At the HSE level, cadmium incorporated on the gallium sublattice adjacent to cadmium incorporated on the gallium sublattice (Cd_Ga–Cd_Ga) in wurtzite gallium(III) nitride (charge +1, spin 3/2, about C1 symmetry, nucleus: Cd with 4 N at 2.11 to 2.19 Å, part of the defect, 2.14 Å from the atom with the most spin) (remark: the isotropic part lacks core polarization) shows a ¹¹¹Cd principal hyperfine coupling of smallest magnitude of 258 MHz, a middle-magnitude eigenvalue of the ¹¹¹Cd hyperfine tensor A of 276 MHz and a ¹¹¹Cd principal hyperfine coupling of largest magnitude of 299 MHz.